Calculated properties

With r2SCAN meta-GGA, we obtain for PrTi₂Al₂₀ (110) (Fd3̄m, No. 227) (1.5 Al (out of 5 Al) termination above a half-occupied layer of TiAl, 2 Al, 3.5 Al (out of 5 Al) and PrTiAl₅) a mean tensile surface stress (τ_11 + τ_22)/2 of 1.6 N/m.
With r2SCAN meta-GGA, we obtain for RuIrO₄ (010) (Cmmm, No. 65) (O termination above RuIrO₂) an E_surf of 1.66 J/m2.
With HSE06 hybrid DFT, we obtain for a vacancy on the Al sublattice (V_Al) in Ag₂AlBSe₄ (I4̄, No. 82) a (2+/1+) double donor level above the valence band of 0.36 eV, a (2+/1+) double donor level below the conduction band of 2.00 eV, a (1+/1-) transition level above the valence band of 0.66 eV, a (1+/1-) transition level below the conduction band of 1.71 eV, a (1-/2-) double acceptor level above the valence band of 0.93 eV and a (1-/2-) double acceptor level below the conduction band of 1.44 eV.
Calculations on a Bi interstitial (Biᵢ) in Ba₂Bi₂O₅ (P2₁/c, No. 14) with r2SCAN with HSE06 band edges (remark: further charges may be stable) yield a (3+/1+) transition level above the valence band of 1.74 eV, a (3+/1+) transition level below the conduction band of 1.20 eV, a (1+/1-) transition level above the valence band of 2.57 eV and a (1+/1-) transition level below the conduction band of 0.37 eV.
Calculations on YZnGa (101̄2) (P6₃/mmc, No. 194) (ZnGa termination above 2 Y) with r2SCAN meta-GGA yield a Zn surface-atom displacement along the outward normal, referenced to the slab center of -0.38 Å and a Ga surface-atom displacement along the outward normal, referenced to the slab center of -0.31 Å.
Calculations on Ba₆Pd₂Au (C2/m, No. 12) with r2SCAN+rVV10 yield a D(E_F) with spin-orbit interaction of 0.71 per eV per atom.
With r2SCAN+rVV10 with HSE06 band edges, we obtain for a vacancy on the O sublattice (V_O) in paralaurionite (Pb(OH)Cl) (remark: further charges may be stable) a (2+/0) transition level above the valence band of 1.54 eV and a (2+/0) transition level below the conduction band of 2.24 eV.
With r2SCAN+rVV10 with HSE06 band edges, we obtain for a vacancy on the C sublattice (V_C) in C₁₈H₁₂Lu₂O₁₄ (P1̄, No. 2) (site 2i at 0.13 0.45 0.08, in equilibrium with the phases into which the crystal would decompose) (remark: further charges may be stable) a formation energy ΔE_f with the Fermi level at the center of the bandgap of 1.05 eV.
With HSE06 hybrid DFT, we obtain for OsBr₄ (010) (Pbca, No. 61) (a half-occupied layer of Br termination above a half-occupied layer of Br and Os, from the bulk band edges) an ionization potential of 6.62 eV.
Calculations on the (111) surface of FeGa3 (P42/mnm) (ending in half a plane of Ga over Ga, from the bulk band edges) with r2SCAN meta-GGA yield an ionization potential of 4.68 eV.
With r2SCAN with HSE06 band edges, we obtain for a vacancy on the Si sublattice (V_Si) in BeZnSi₂P₄ (I4̄, No. 82) (site 2b at 0 0 0.5) (remark: further charges may be stable) a number of unpaired electrons (q = +2) of 0.00, a number of unpaired electrons (q = +1) of 1, a number of unpaired electrons (q = 0) of 0.00 and a number of unpaired electrons (q = -3) of 1.
Calculations on a dilute substitutional Nb impurity at the Co site (Nb_Co) in Co₂N (Pnnm, No. 58) with r2SCAN meta-GGA yield a solution energy referenced to the solute chemical potential at saturation of 1.50 eV and a volume change of the host lattice of 9.2 Å³ per solute atom.
With r2SCAN with HSE06 band edges, we obtain for a substitutional Eu impurity at the Ca site (Eu_Ca) in titanite-type CaGe₂O₅ (C2/c, No. 15) (in the growth that favours it most) a defect formation energy at the valence band maximum (q = +1) of -2.92 eV, a defect formation energy at the valence band maximum (q = 0) of 0.18 eV and a defect formation energy at the valence band maximum (q = -1) of 5.23 eV.
Calculations on the Na–C complex (Naᵢ–C_O) in alpha-quartz SiO₂ with HSE06 hybrid DFT (remark: C_O–Na_i(+3) may not be converged; the host may rearrange around C_O–Na_i(+3)) yield a pairing energy (Fermi level at the valence band maximum, isolated defects minus complex) of -1.60 eV.
Calculations on MnN₂Se₂ (001) (C2/m, No. 12) (Se termination above Mn and, on the other side, N termination above N) with r2SCAN+rVV10 yield a mean specific surface energy of 0.084 J/m2, a cleavage energy of 10.5 meV/Å^2 and an azimuthally averaged mean surface stress (tensile > 0) of 0.1 N/m.
Calculations on zircon-type LaVO₄ (100) (O termination above LaVO₂, from the bulk band edges) with HSE06 hybrid DFT yield an electron affinity of 3.74 eV.
With r2SCAN meta-GGA, we obtain for SrPdSi (100) (P2₁3, No. 198) (Pd termination above Sr) a mean tensile surface stress (τ_11 + τ_22)/2 of 0.5 N/m.
With HSE06 hybrid DFT, we obtain for a substitutional Mg impurity at the In site (Mg_In) in CdIn₄P₄Se (R3m, No. 160) (site 3a at 0 0 0.59) a (0/1-) acceptor level above the valence band of 0.06 eV and a (0/1-) acceptor level below the conduction band of 1.19 eV.
Calculations on Na₂Zn(OH)₄ (101̄) (P2₁/c, No. 14) (NaO termination above H, from the bulk band edges) with HSE06 hybrid DFT yield an ionization potential of 6.50 eV.
Calculations on ordered Mg₀.₂₅Hg₀.₇₅Te (210) (P4̄3m, No. 215) (a half-occupied layer of Hg termination above a half-occupied layer of Te, Mg (out of MgHg) and 2 Te, from the bulk band edges) with HSE06 hybrid DFT yield an electron affinity of 4.55 eV.
Calculations on Zr₂O(AsO₄)₂ (201̄) (C2/m, No. 12) (O termination above O and As) with r2SCAN meta-GGA yield an E_surf of 0.61 J/m2.
With HSE06 hybrid DFT, we obtain for C on O's site next to In on Hf's site in monoclinic HfO2 (P21/c) (remark: the host may rearrange around C_O–In_Hf(+5); shallow levels aren't counted) a highest stable charge state q_max of 5 e.
Calculations on a neutral vacancy on the W sublattice (V_W) in Ni₂W(CN)₈ (I4/mcm, No. 140) (W-rich) with r2SCAN meta-GGA yield a defect formation energy (no ionic relaxation) of 14.65 eV.
Calculations on the (11-20) surface of FeGa (R-3m) (ending in 2 Ga over Fe2Ga2) with r2SCAN meta-GGA yield a magnetic moment within the atomic spheres of the uppermost Fe atoms of 2.90 Bohr magnetons.